First-principles data

Q: What does HISS give for rhombohedral CsIF6 in R-3 (under biaxial strain of -2% in the (10-10) plane)?
A: The calculated smallest direct gap is 5.772 eV.